Simulation summary

CrRh2 in Pnma / DFT-PBEsol / E_form -0.13 eV per atom
Al2PoTe2 in Imm2 / optB88-vdW / electron effective mass m* 0.12 m0